Simulation summary

HSE06 gives Fe incorporated on the Al sublattice (Fe_Al) in wurtzite AlN [P63mc] (charge +1, spin 2, about C3v symmetry, nucleus: Al with 4 N at 1.87 to 1.90 Å, 3.14 Å from the atom with the most spin, mean of 6 alike) (remark: the isotropic part lacks core polarization) an a_iso(²⁷Al) of 4.13 MHz and a ²⁷Al dipolar hyperfine coupling b (A∥ = a_iso + 2b) of 0.86 MHz.

RPBE + transition-state theory with a kT/h prefactor gives a near-interface Ge dangling bond backed by three Ge, GeO2 on Ge(001) (0.9 Å into the Ge from interface 1, total charge 0, reaction: Ge-H + NH3 → Ge-NH2 + H2) (remark: one path at one site in one model; a route with other bond changes is lower; an end point may not be fully relaxed; not checked against measurements) a base-10 logarithm of the zero-point-corrected forward rate in s⁻¹ at 125 °C of -7.1, a base-10 logarithm of the zero-point-corrected forward rate in s⁻¹ at 400 °C of 1.3, a base-10 logarithm of the reverse rate constant (s⁻¹) including zero-point energy at 125 °C of -7.7 and a base-10 logarithm of the reverse rate constant (s⁻¹) including zero-point energy at 400 °C of 1.0.